Calculated properties

When rhombohedral MgAl₂Te₄ (R-3m, rhombohedral) is calculated with r²SCAN+rVV10, the theoretical band gap of the free-standing monolayer is 1.30 eV.